r2SCAN-L run on Cs2PbZn2S4 (cesium lead zinc sulfide) (C2/m), (001) in-plane biaxial strain of -0.8% finished: volume = 27.4 Å³ per atom
rMS-RPBEl run on Rb2Ag2HfO4 (rubidium silver hafnium oxide) (C222) finished: volume = 23.0 Å³ per atom